First-principles data

According to r2SCAN meta-GGA, NiIn₃ (Immm) has a density of states within about 0.2 eV of the Fermi level of 0.409 states/eV per atom and a mean Fermi velocity of 9.046 10⁵ m/s.